Compound; Symmetry; Functional; Energy of mixing from PtCoO2 and CuCoO2 in the R-3m structure [meV/atom]
Cu3PtCo4O8; R-3m; PBEsol; 26.64